We ran DD-PBE0 on HSE06 geometries on the nickel interstitial in α-gallium nitride (charge +2, spin 1, about C3v symmetry, nucleus: Ga with 4 N at 1.93 to 2.01 Å, 3.93 Å from the atom with the most spin, mean of 3 alike) (remark: the isotropic part lacks core polarization) and found that its isotropic ⁶⁹Ga hyperfine coupling a is 7.25 MHz and its axial ⁶⁹Ga hyperfine coupling b (A∥ = a + 2b) is 1.70 MHz.